Computed values

According to ωB97M-V//r2SCAN+rVV10, the reaction O-H* + Co(iPr-amd)2 → O-Co(iPr-amd)* + HiPr-amd (first ligand exchange; iPr-amd = N,N'-diisopropylacetamidinato) on hydroxylated α-Al$_2$O$_3$(0001) surface (15.3 bridging OH nm⁻²) (1.37 nm² supercell) (remark: not checked against measurements) has a ΔE$_{rxn}$ from the separated reactants to the separated products of -0.19 eV, a best-site reaction energy including product desorption, from separated reactants to separated products (best of the sites found) of -0.73 eV, a reaction energy ΔE, separated reactants → adsorbed products (before desorption) of -1.43 eV and a ΔE$_{des}$ of the gaseous product of 1.25 eV.
According to r2SCAN ΔSCF on r2SCAN+rVV10 geometries, a Cl atom (bonded to Pt of the surface) of reacted SiMe3Cl (split into C3H9Si (on O) and Cl (on Pt)) on (2×2)-O_fcc/Pt(111) at θ_O = 0.25 (adsorbed at a surface density of 0.94 × 10¹⁴ per cm²) (remark: its lab check passed, but had no case like this; other products may be lower) has a Cl 2p3/2 core-level binding energy relative to E$_F$ (calibrated against one experimental peak) of 196.78 eV.
According to harmonic transition-state theory on rev-vdW-DF2, Mo(NH$_2$)(HI)I$_3$_ads → Mo(NH$_2$)I$_3$_ads + HI_ads on Mo$_2$N(001) (β phase, Mo/N surface termination) (remark: this method missed its lab check on barriers; the program warned about an electronic state; only an estimate, as no saddle converged) has a log10 of the forward rate coefficient in s⁻¹ at 200 °C of 10.8, a log10 of the forward rate coefficient in s⁻¹ at 300 °C of 11.1 and a log10 of the forward rate coefficient in s⁻¹ at 400 °C of 11.3.
At the r2SCAN on HSE06 geometries level, Si on Y's site next to Zr on Y's site in cubic Y2O3 (space group Ia-3) (charge +1, spin 1/2, on the Y site with 6 O at a mean 2.28 Å and the Y site with 6 O at a mean 2.28 Å, about C1 symmetry, nucleus: O with 1 Si at 1.66 Å, 2 Y at 2.49 to 2.66 Å and 1 Zr at 2.76 Å, 2.76 Å from the atom with the most spin) (remark: this charge is never the stable one) shows an oxygen-17 quadrupole coupling constant (QCC) of -3.89 MHz and a spin-up minus spin-down electron count in the atom's Voronoi cell of 0.057 electrons.
At the optB88-vdW//rev-vdW-DF2 level, the decomposition of Co(CO)$_4$* to Co(CO)$_3$* + CO* on H-covered Co/Si-terminated CoSi(100) at 12.8 H/nm² (supercell area of 1.17 nm²) (remark: the same calculation in rev-vdW-DF2 missed its lab check on clean surfaces' barriers; further bonds break past the saddle) shows a transition-state energy referenced to the vapor-phase reactant of -1.03 eV.
According to RPBE//r2SCAN+rVV10, the etch step (*Si)GeF3 + HF(g) → *SiH + GeF4(g) (HF breaking the last Ge-Si back bond; once the site has reacted with 2 HF) on H-terminated Si$_{0.5}$Ge$_{0.5}$(100)-(2×1) with one H per dimer atom (at the Ge atom initially coordinated to three F at 1.73, 1.75 and 1.75 Å and one Si at 2.39 Å, breaking the 2.39 Å bond, 1.22 nm² supercell) (remark: r2SCAN+rVV10 missed its lab check on barriers; may include the relief of strain in an etched pit; one random arrangement of the alloy) has a reverse barrier from the adsorbed products of 2.13 eV.
According to PBEsol ΔSCF on r2SCAN+rVV10 geometries, an N atom (in C6H16HfN2; bonded to 2 C and Hf, and to Zr of the surface) of the adsorbed product of the step O-H* + O-Hf(NEtMe)3* → (O)2Hf(NEtMe)2* + HNEtMe (earlier: Hf(NEtMe)4 binds at O-H and loses NEtMe as HNEtMe) on surface-hydroxylated m-ZrO$_2$(001) (7.5 OH_br/nm²) (adsorbed at a surface density of 0.93 × 10¹⁴ per cm²) (remark: its lab check passed, but had no case like this; the product may have lower forms) has a N 1s BE (vs. E$_{vac}$ of the adsorbate-free surface, one-point calibration to experiment) of 402.81 eV.
According to r2SCAN with a full core hole, an O atom (neighbours Ga at 1.89 Å (which has 3 O), Ga at 1.98 Å (5 O), Ga at 2.06 Å (5 O); 3.02 Å from the defect) at an O vacancy (charge 0; the missing O was bonded to 3 Ga and 1 Zn; nearest metals Ga at 1.4 Å, Ga at 1.8 Å, Zn at 2.6 Å, Ga at 2.8 Å and Ga at 3.5 Å) in amorphous Ga-Zn oxide (Ga:Zn = 5:1) (1 eV broadening, energy scale calibrated to ZnO's measured peak) (remark: such values missed their lab check; a learned potential made the glass; includes a lasting rearrangement of the glass) has a X-ray absorption onset E$_{onset}$ at the O K edge (0.25 Mb criterion) of 531.94 eV, an O K-edge XAS centroid (528–548 eV) of 538.72 eV, an E$_{peak}$ (O K-edge XAS, peak 1 of 3) of 534.3 eV, an O K-edge XAS peak position (peak 2 of 3) of 539.2 eV and a photon energy at the 3rd of 3 O K-edge absorption maxima of 547.0 eV.